Simulation summary

crystal	symmetry	experimental value	theory	result
GaBP2	P-4m2	-	r2SCAN	density 3.780 g/cm³; mean distance to the nearest neighbour 2.113 Å; lattice constant a 3.489 Å; lattice constant c 5.142 Å; mean distance from the P site to its 4 nearest neighbours 2.173 Å
SbOCl	P4/nmm	SbOCl (P21/c): density 4.31 g/cm³ (directly measured density)	HSE06+D3	density 5.339 g/cm³; mean distance to the nearest neighbour 2.475 Å; lattice constant a 3.736 Å; lattice constant c 7.721 Å; mean distance from the Cl site to its 8 nearest neighbours 3.067 Å
FePdSe4	P21/c	-	PBEsol	density 7.683 g/cm³; mean distance to the nearest neighbour 2.373 Å; lattice constant a 5.930 Å; lattice constant b 5.915 Å; lattice constant c 5.892 Å; β of the conventional cell 90.75 °
NaCl-type YTe	-	a = 6.095 Å (NaCl type)	r2SCAN	density 6.138 g/cm³; mean distance to the nearest neighbour 3.082 Å; lattice constant a 6.165 Å; mean distance from the Te site to its 6 nearest neighbours 3.082 Å